First-principles data

crystal & theory & remark & result \\
\hline
rhodium-doped penta-PdSe2 monolayer, rhodium on the palladium site, free-standing & rev-vdW-DF2 & not checked against measurements & formation energy when neutral (from fcc Rh and fcc Pd) 0.87 eV \\
Mo-site Zr paired with a neighbouring S vacancy in free-standing ML 2H-MoS2 & rev-vdW-DF2 & a lower bound, as the guest's own compounds aren't counted; not checked against measurements & neutral defect formation energy under Mo-rich conditions, with μ_Zr referenced to hcp Zr 1.04 eV; neutral defect formation energy under S-rich conditions, with μ_Zr referenced to hcp Zr -0.30 eV \\
W adatom on free-standing monolayer h-BN & HSE06 & not checked against measurements & neutral defect formation energy referenced to bcc W 7.63 eV \\
vacancy of W in free-standing monolayer WS2 (2H) under 2% biaxial compression & HSE06 & not checked against measurements & neutral defect formation energy referenced to bcc W 7.65 eV; formation energy in charge state 0 with the chemical potentials at the W-rich limit 7.65 eV; formation energy in charge state 0 with the chemical potentials at the S-rich limit 4.95 eV \\
free-standing 1T-HfSe2 monolayer with Ta at the Hf site & r2SCAN+rVV10 & a lower bound, as the guest's own compounds aren't counted; not checked against measurements & E_f (q = 0, Hf-rich, μ_Ta = μ(bcc Ta)) 2.40 eV; E_f (q = 0, Se-rich, μ_Ta = μ(bcc Ta)) -2.00 eV \\
Os on Mo's site in free-standing monolayer 2H-MoSe2 & r2SCAN+rVV10 & not checked against measurements & neutral defect formation energy referenced to hcp Os and bcc Mo 2.95 eV \\
Zr on Se's site in free-standing monolayer 1T-ZrSe2 & HSE06 & depends on the cell's size; the same atoms are lower as another defect; not checked against measurements & formation energy when neutral (from hcp Zr and solid Se) 4.09 eV; formation energy in charge state 0 with the chemical potentials at the Zr-rich limit 1.74 eV; formation energy in charge state 0 with the chemical potentials at the Se-rich limit 8.79 eV \\
free-standing 1T-PtSe2 monolayer with Te at the Se site & r2SCAN+rVV10 & a lower bound, as the guest's own compounds aren't counted; not checked against measurements & Pt-rich formation energy for charge state q = 0, with tellurium supplied from solid Te -0.35 eV; Se-rich formation energy for charge state q = 0, with tellurium supplied from solid Te 0.18 eV \\
2H-MoTe2 (monolayer, free-standing), defect: OH_Te & r2SCAN+rVV10 & the same atoms are lower as another defect; not checked against measurements & formation energy when neutral (from O2 gas, H2 gas and solid Te) -1.12 eV \\
intralayer S interstitial in free-standing monolayer TiS3 & HSE06 & the same atoms are lower as another defect; not checked against measurements & neutral formation energy referenced to α-S 2.40 eV; formation energy in charge state 0 with the chemical potentials at the Ti-rich limit 3.89 eV; formation energy in charge state 0 with the chemical potentials at the S-rich limit 2.40 eV \\
I on Se's site in free-standing monolayer 2H-WSe2 & r2SCAN+rVV10 & not checked against measurements & E_f^0 referenced to solid iodine and solid selenium 2.49 eV \\
V_S–V_S (adjacent, opposite faces) in free-standing 1T-ZrS2 monolayer & HSE06 & depends on the cell's size; the same atoms are lower as another defect; not checked against measurements & neutral formation energy referenced to α-S 7.26 eV; formation energy in charge state 0 with the chemical potentials at the Zr-rich limit 1.97 eV; formation energy in charge state 0 with the chemical potentials at the S-rich limit 7.26 eV \\